{"formula": "antipolar o-HfO₂ (Pbca) with 6.25% Lu cation substitution compensated by 1.56% vacancies on the O sublattice", "case": "polar-phase (111) in-plane lattice, ε_∥ = +2%, this phase in its lowest-energy epitaxial orientation, single quasirandom Hf₃₀Lu₂O₆₃ supercell", "xc": "r2SCAN+rVV10", "Lu effective coordination number": 6.4, "mean bond distance of Lu to its bonded neighbours [Å]": 2.234, "Hf effective coordination number": 6.7, "mean bond distance of Hf to its bonded neighbours [Å]": 2.144, "O effective coordination number": 3.4, "mean bond distance of O to its bonded neighbours [Å]": 2.147}